## molybdenum (Im3̄m), ordered substitutional alloy with Te occupying 1/16 of the Mo sites, Mo₁₅Te (Pm-3m), neutral cell
r²SCAN results
remark: good to about 1 Å³
misfit volume per Te solute atom with respect to the pure host: 3.6 Å³